First-principles data

| formula | case | method | remark | quadrupole coupling C_Q of ⁷¹Ga [MHz] |
|---|---|---|---|---|
| InGaZnO₄ in the amorphous state | Ga atom (bonded to 4 O; 2.37 Å from the defect) at interstitial H (charge -1; as a hydroxyl; nearest metals Ga at 2.4 Å, Ga at 2.5 Å, Ga at 2.7 Å, In at 2.8 Å and Ga at 2.9 Å) | HSE06 on r²SCAN geometries | such values missed their lab check; a learned potential made the glass; it may ionize in a larger cell; metals trap two of the electrons, and in HSE06 such forms are almost never as stable as charge +1 | 16.9 |